Computed values

Within PBE+D3(BJ), CdI2-type HfSe2 ((0001) biaxial strain, ε = +1.5%) is found to have an electron effective mass of 0.47 m0.